tetragonal Ni2AuSn (space group I4/mmm, #139), lead incorporated on the tin sublattice (Pb_Sn), on 1 of 8 sublattice sites; SevenNet-l3i5 (machine-learned potential) (remark: doubtful: it relaxed to a cell whose proportions differ from the given one's by over 8%); energy of substitution 0.97 eV
La2TeS2 (space group Fddd); r2SCAN meta-GGA; computed energy gap 1.56 eV
tetragonal HfV2Ga4 (space group I4/mmm, #139), (101) face, 12.0-Å-thick slab; HSEsol; density of states within about 0.2 eV of the Fermi energy 0.372 states/eV per atom
GdYSc2O6 (space group Pmn21); SCAN+rVV10; net magnetization 0.70 μB/atom
orthorhombic ordered La2S0.5Se2.5 (space group Immm, #71), (100) face, 8.6-Å-thick slab; HSE06 hybrid DFT (remark: doubtful: it includes the strain energy of another functional's geometry); surface formation energy 0.69 J/m2
rhombohedral MnCr2GeSe6 (space group R3, #146); r2SCAN+rVV10; density of states within about 0.4 eV of the Fermi energy 0.344 states/eV per atom; spin polarization P close to the Fermi level 39.30 %; largest on-site spin moment 4.019 μB
rhombohedral Zr6ON3 (space group R3, #146); HSE06 hybrid DFT; density of states within about 0.4 eV of the Fermi energy 0.297 states/eV per atom
MnFeB2 (space group Amm2), (010) surface, 8.7 Å film; HSE06 hybrid DFT; net magnetization 1.37 μB/atom